First-principles data

Compound; Case; Functional; Remark; Solute-to-nearest-Si distance for the Cl solute [angstrom]; Solute-to-nearest-Ti distance for the Cl solute [angstrom]; Solute-to-nearest-N distance for the Cl solute [angstrom]; Cl solute charge from Bader analysis [e]; V_Voronoi of the Cl solute [Å3]
Cl substituting for Mo at the coincidence interface of tetragonal MoSi₂(110) with TiN(001); most stable site, solute coverage 1 atom per 1.06 nm², 6:12 coincidence cell, 1.7° rotation, TiN strained 2.7% and -3.8%; r2SCAN; an idealized interface, with no sites tried inside the TiN; 2.34; 2.36; 2.85; -0.82; 17.0